Calculated properties

BO adsorbate on Al3Ta(110), Al-terminated / rev-vdW-DF2 (remark: this method missed its lab check) / formation energy (against BH3(g), H2O(g) and H2(g)): -1.78 eV